First-principles data

r²SCAN predicts that trigonal ScTi2N3 [P-3m1, no. 164] has a shear elastic modulus of 190 GPa and a Young's modulus (Y) of 461 GPa.
HSE predicts that TlGdTi2O6 [Pmc21] has a calculated bandgap energy of 2.17 eV.
r²SCAN gives rhombohedral Ti3Mn4FeCo4Ge4 [R3m, no. 160] a maximum local magnetic moment of 3.09 μB, a volume magnetization μ_0M of 0.24 T, a magnitude of the spin polarization at the Fermi level of 95 % and an energy of the lowest non-ferromagnetic order relative to the ferromagnetic state of -86 meV per magnetic atom.
r²SCAN gives tetragonal FeBeGe [I4mm, no. 107] a cell volume per atom of 10.5 Å³/atom.
r²SCAN+U predicts that monoclinic Fe17O25 [C2/m, no. 12] has a cell volume per atom of 12.4 Å³/atom.
r²SCAN predicts that cubic MoTc [Pm-3m, no. 221] has a D_calc of 10.73 g/cm³, a formation energy with respect to competing phases of 70 meV/atom, a cohesive energy of the solid of 5.87 eV/atom and an electronic DOS g(E_F) of 1.12 per eV per atom.
a calculation of effective masses (r²SCAN on HSE06's structure, without spin-orbit coupling) predicts that orthorhombic AcCrS3 [Pnma, no. 62] has a splitting between the spin-up and spin-down valence band maxima of 0.00 eV.
r²SCAN gives tetragonal ordered ScGe0.5Si0.5O(001) surface [P-4m2, no. 115] a γ_surf of 1.53 J/m^2.
r²SCAN+U gives orthorhombic BaCu3O4 [Cmmm, no. 65] a compression modulus of 88 GPa.
HSE gives trigonal KAl3SnP4 [P3m1, no. 156] a calculated bandgap energy of 1.71 eV.
HSE06+D3 gives tetragonal SrGeAs2 [I-42d, no. 122] a calculated minimum direct band gap of 1.15 eV, a calculated SOC-corrected band gap of 0.57 eV, a D_calc of 5.13 g/cm³ and a formation energy with respect to competing phases of 80 meV/atom.
r²SCAN gives trigonal LiLuO2 [P3m1, no. 156] a net spin moment of 0.00 Bohr magnetons per atom.
HSE predicts that AgNO3 [R3c] has a calculated bandgap energy of 3.53 eV.
r²SCAN gives cubic Li2PdSn(111) surface [F-43m, no. 216] a γ_surf of 0.79 J/m^2.
r²SCAN gives AgNiCoO4 [P21] a cell volume per atom of 11.5 Å³/atom.
r²SCAN gives cubic PtBe2Al(100) surface [Fm-3m, no. 225] a work function of 4.17 eV.
DD-r²SCANH with spin-orbit coupling predicts that tetragonal ZrTaSiBO8 [I-4m2, no. 119] has an E_g^dir − E_g (DD-r2SCANH) of 0.15 eV.
r²SCAN gives tetragonal TlGaO2 [I-42d, no. 122] a net spin moment of 0.00 Bohr magnetons per atom.
r²SCAN predicts that Zn3BeSe4 [P-4m2] (temperature: 300) has a lattice thermal conductivity along the c axis at 300 K (BTE, r2SCAN) of 8.58 W m⁻¹ K⁻¹ and a κ_L(isotopically pure)/κ_L(natural) − 1 (r2SCAN, 300 K) of 5.4 %.
r²SCAN with the coupling to phonons predicts that tetragonal ScTi4N5 [I4/mmm, no. 139] (spin-orbit: if heavy) has a Sommerfeld coefficient γ (r2SCAN, SOC-corrected where applicable) of 16.06 mJ/(mol K²).
r²SCAN+rVV10 predicts that monoclinic Li3Ti4PdPt3In3Sn [Cm, no. 8] has a compression modulus of 136 GPa.
Boltzmann equation in PET-MAD, on a structure that the potential relaxed and DFT didn't predicts that rhombohedral beryllium silicate (Be2SiO4) [R-3, no. 148] (temperature: 300) has a mean LTC at 300 K (phonon Boltzmann equation, machine-learned force field) of 59.98 W m⁻¹ K⁻¹, a lattice thermal conductivity along the most conductive direction at 300 K from the Boltzmann transport equation with a machine-learned potential of 81.01 W m⁻¹ K⁻¹, a MLIP-BTE phonon thermal conductivity at 300 K, minimised over all directions of 49.46 W m⁻¹ K⁻¹, an anisotropy factor κ_lat(max)/κ_lat(min) at T = 300 K from the BTE with MLIP force constants of 1.64, a direction-averaged LTC in the isotopically pure limit at 300 K (MLP-based phonon BTE) of 60.50 W m⁻¹ K⁻¹ and a MLIP-BTE average phonon linewidth normalized by frequency at 300 K of 0.29 %.
Ziman's formula (on r²SCAN's electron-phonon coupling, with PBEsol's spin-orbit correction) predicts that BaPt3Zn2 [P6/mmm] (spin-orbit: if heavy) has a relative increase in electron-phonon resistivity with temperature at 300 K in r²SCAN (spin-orbit correction included, if any) of 0.346 % per K.
r²SCAN, with independent particles gives ScHfCN [P4/mmm] a k_film(248 nm) of 1.39 and a film n at 248 nm of 2.54.